{"formula": "a free-standing (001) film of 6 cation layers cut from polar orthorhombic (Pca21) ZrO2", "case": "polar axis c, at -1.5% biaxial strain, with 1 × (OH⁻ added on the positive face and H⁺ added on the negative face) per 26 Å² cell", "xc": "r2SCAN on r2SCAN+rVV10 geometries", "remark": "not checked against measurements; rough, as the bare film leaves this phase", "ΔE_rxn per pair of charges added to the faces (clean-slab reference, H2O consumed, exothermic if negative) [eV]": -0.757}
{"formula": "substrate-free HfO2 film 6 cation layers thick, cut parallel to the (110) plane of the tetragonal P42/nmc crystal", "case": "indexed on a 3.6 × 3.6 × 5.2 Å cell, with 1 × (O replaced by 2 F) on each face per 26 Å² cell", "xc": "HSE06 on r2SCAN+rVV10 geometries", "remark": "not checked against measurements; it may have no barrier to the lower form; the bare film was held to its symmetry; only metastable", "ΔE per O → 2 F exchange vs. the bare slab (HF in, H2O out, negative if favorable) [eV]": -2.505, "IE shift vs. bare film (from bulk E_v, avg. of both faces) [eV]": 0.39}
{"formula": "free-standing (001) slab of polar orthorhombic (Pca21) Hf0.5Zr0.5O2 with 6 cation layers", "case": "polar axis c, Hf and Zr in alternate planes, with 1 HCl taken up on each face per 26 Å² cell, faces named by its polarization as cut", "xc": "r2SCAN on r2SCAN+rVV10 geometries", "remark": "not checked against measurements; the film left that phase as it relaxed, and what it became depends on the search; rough, as the bare film leaves this phase", "mean HCl uptake energy per molecule, relative to the adsorbate-free film (negative if downhill) [eV]": -1.450}